First-principles data

| formula | symmetry | case | method | result |
|---|---|---|---|---|
| NbZrBa₂O₆ | #123 | - | SevenNet-0 (machine-learned potential) | B_0 149 GPa |
| Li₂NaH₃ | #164 | uniaxial [112̄0] strain of -2% | DFT-PBE | V/N 9.9 A^3/atom |